Simulation summary

We ran r²SCAN+rVV10 on antipolar orthorhombic (Pbca) HfO2 with Ce on 12.5% of the cation sites, with the dopants clustered on neighbouring sites (stress-free, Hf28Ce4O64 cell) and found that its average QTAIM atomic charge of Ce is 2.42 e, its average QTAIM atomic charge of Hf is 2.73 e and its average QTAIM atomic charge of O is -1.34 e.

When antipolar orthorhombic (Pbca) HfO2 with Ce on 6.25% of the cation sites, with the dopants filling adjacent cation planes in turn, normal to the polar phase's c axis (supercell of Hf30Ce2O64, σij = 0 for all components) is calculated with r²SCAN+rVV10, the average QTAIM atomic charge of Ce is 2.41 e, the average QTAIM atomic charge of Hf is 2.73 e and the average QTAIM atomic charge of O is -1.36 e.

When monoclinic (P21/c) Hf0.5Zr0.5O2 with Ce on 6.25% of the cation sites (clamped to the polar phase's (001) plane at 0% biaxial strain, in its own lowest orientation, one quasi-random Hf15Zr15Ce2O64 cell) is calculated with r²SCAN+rVV10, the average QTAIM atomic charge of Ce is 2.41 e, the average QTAIM atomic charge of Hf is 2.72 e, the average QTAIM atomic charge of Zr is 2.68 e and the average QTAIM atomic charge of O is -1.34 e.

We ran r²SCAN+rVV10 on Ce-doped m-ZrO2 (P21/c), 6.25 cat% Ce (on a (111) polar-phase template at +3% epitaxial strain, in its own energetically favored orientation, one Zr30Ce2O64 quasirandom configuration) and found that its average QTAIM atomic charge of Ce is 2.41 e, its average QTAIM atomic charge of Zr is 2.68 e and its average QTAIM atomic charge of O is -1.33 e.